First-principles data

InSb$_3$S$_2$Te$_4$ (space group P1) was studied in HSE06+D3(BJ), where its calculated bandgap energy equals 0.6 eV.